Simulation summary

Within GGA-PBEsol, ZrCd2 (I4/mmm) is found to have an atomic volume of 20.5 Å³/atom.
Within vdW-DF-cx, an Ag2In3(10-10) slab (P-3m1) (12.2 Å slab) (remark: doubtful: it includes the strain energy of another functional's geometry) is found to have a surface energy γ of 0.87 J m⁻².
Within GGA-PBEsol, PtNiCu2 (C2/m) is found to have a frequency of the lowest Γ-point optical mode (negative values denote imaginary frequencies) of 113.8 1/cm.
Within GGA-PBEsol, a neutral magnesium self-interstitial in SrMgSe2 (R-3m) (28-atom supercell under -1.5% (0001) biaxial strain ({111} of the parent cubic lattice), pure-element chemical potentials) (remark: doubtful) is found to have a formation energy of 3.17 eV.